DFT results

When cubic Ar(110) with a trigonal SiO2(10-10) overlayer is calculated with r²SCAN+rVV10 with HSE06 band edges, the valence band discontinuity ΔEv (positive if higher in SiO2) is 1.14 eV and the conduction band discontinuity ΔEc (positive if higher in SiO2) is -1.41 eV.

We ran r²SCAN+rVV10 on the tetragonal Zr9S2(001)/body-centered cubic W(100) interface and found that its ideal work of separation is 5.33 J/m^2, its minimum distance across the interface d_min is 2.71 Å and its V_CPD is -0.808 eV.

We ran r²SCAN+rVV10 on the tetragonal MoSi2(001)/hexagonal MoS2(0001) interface and found that its minimum distance across the interface d_min is 2.62 Å and its potential step due to the interface dipole is -0.330 eV.

When HfNCl on ZrNI is calculated with r²SCAN+rVV10 with HSE06 band edges, the conduction band discontinuity ΔEc (positive if higher in HfNCl) is 0.0869 eV.

When the ZnxCd1−xSe (x = 0.3125)/Zn0.25Cd0.4375Mg0.3125S0.1875Se0.8125 heterojunction grown on InP(001) is calculated with HSE06+SOC, the conduction band discontinuity ΔEc (positive if higher in Zn0.25Cd0.4375Mg0.3125S0.1875Se0.8125) is 0.341 eV, the valence band discontinuity ΔEv (positive if higher in Zn0.3125Cd0.6875Se) is 0.357 eV, the calculated band gap Eg of Zn0.3125Cd0.6875Se is 1.56 eV and the calculated band gap Eg of Zn0.25Cd0.4375Mg0.3125S0.1875Se0.8125 is 2.25 eV.

We ran r²SCAN+rVV10 with HSE06 band edges on Nb(110) on MgO(110) (rock salt structure) and found that its barrier height ΦBn is 2.46 eV.

We ran r²SCAN+rVV10 on Pnnm In4Te3(100) on P63mc MgTe(10-10) and found that its ideal work of separation is 0.417 J/m^2, its minimum distance across the interface d_min is 2.83 Å and its potential step due to the interface dipole is -0.417 eV.

When the cubic NdB6(111)/CuAu-type NbIr(100) interface is calculated with r²SCAN+rVV10, the ideal work of separation is 3.24 J/m^2, the minimum distance across the interface d_min is 2.07 Å and the V_CPD is -0.336 eV.

When LiGeTe2 (space group P-1) is calculated with r²SCAN, the G is 11 GPa and the Young's modulus (Y) is 29 GPa.

We ran HSE06 with r²SCAN's spin-orbit shift on Bi2Se3/CdPSe3 bilayer and found that its calculated band gap Eg of CdPSe3 is 2.37 eV and its calculated band gap Eg of Bi2Se3 is 0.915 eV.

We ran r²SCAN+rVV10 with HSE06 band edges on a film of tetragonal YSi2(001) on tetragonal Cu2ZnGeSe4(001) (remark: this method failed a lab check: a barrier's change between two metals on one substrate) and found that its barrier height ΦBn is 0.134 eV and its barrier height ΦBp is 0.662 eV.

We ran r²SCAN+rVV10 on R32 Ni3Se2(10-11) on C2/m CuAl(001) and found that its ideal work of separation is 1.70 J/m^2, its minimum distance across the interface d_min is 2.28 Å and its V_CPD is 0.158 eV.

We ran r²SCAN+rVV10 on the hexagonal VP(10-10)/cubic BAs(110) interface (remark: this method failed a lab check: work of separation) and found that its ideal work of separation is 1.55 J/m^2.

When the fcc Cu(100)/tetragonal AgAuF4(100) interface is calculated with r²SCAN+rVV10 (remark: this method failed a lab check: work of separation), the ideal work of separation is 2.25 J/m^2.

We ran HSE06+SOC on the ZnxCd1−xSe (x = 0.1875)/Cd0.8125Mg0.1875S0.5Se0.5 heterojunction grown on InP(001) and found that its conduction band discontinuity ΔEc (positive if higher in Cd0.8125Mg0.1875S0.5Se0.5) is 0.173 eV, its valence band discontinuity ΔEv (positive if higher in Zn0.1875Cd0.8125Se) is 0.390 eV, its calculated band gap Eg of Zn0.1875Cd0.8125Se is 1.46 eV and its calculated band gap Eg of Cd0.8125Mg0.1875S0.5Se0.5 is 2.02 eV.

When the face-centered cubic Al(111)/rhombohedral MgCN2(01-12) interface is calculated with r²SCAN+rVV10, the minimum distance across the interface d_min is 2.04 Å and the potential step due to the interface dipole is 0.596 eV.

We ran r²SCAN+rVV10 with HSE06 band edges on Fm-3m Co(111) on P63mc GaN(0001)A (remark: this method failed a lab check: a barrier's change between two metals on one substrate) and found that its barrier height ΦBn is 1.47 eV and its barrier height ΦBp is 1.73 eV.

We ran HSE06+SOC on the AlP/AlAs heterojunction grown on GaAs0.375P0.625(001) and found that its conduction band discontinuity ΔEc (positive if higher in AlAs) is 0.214 eV, its valence band discontinuity ΔEv (positive if higher in AlP) is -0.608 eV, its calculated band gap Eg of AlP is 2.15 eV and its calculated band gap Eg of AlAs is 1.76 eV.

When Fm-3m RbI(100) on Fm-3m NaBr(100) is calculated with r²SCAN+rVV10, the ideal work of separation is 0.179 J/m^2, the minimum distance across the interface d_min is 3.26 Å and the potential step due to the interface dipole is -0.289 eV.

When the trigonal Sb2Te(0001)/fcc Ni(111) interface is calculated with r²SCAN+rVV10, the ideal work of separation is 1.82 J/m^2, the minimum distance across the interface d_min is 2.56 Å and the V_CPD is -0.839 eV.

We ran r²SCAN+rVV10 with HSE06 band edges on a film of fcc Ni(110) on CaFe2O4-type SrY2O4(100), coincidence cell 3 (remark: this method failed a lab check: a barrier's change between two metals on one substrate) and found that its barrier height ΦBn is 2.38 eV and its barrier height ΦBp is 2.92 eV.

When a film of B2 HoHg(100) on tetragonal BaCu2O2(001) is calculated with r²SCAN+rVV10 with HSE06 band edges (remark: this method failed a lab check: a barrier's change between two metals on one substrate; 4f levels left out), the barrier height ΦBn is 0.723 eV and the barrier height ΦBp is 1.86 eV.

We ran r²SCAN+rVV10 on Fd-3m YNi2(111) on P-4m2 CdZnTe2(100) [zincblende (110)] (remark: this method failed a lab check: work of separation) and found that its ideal work of separation is 2.09 J/m^2.

We ran r²SCAN+rVV10 on Fm-3m Ca(111) on Fd-3m Ge(111) (remark: this method failed a lab check: work of separation) and found that its ideal work of separation is 2.73 J/m^2.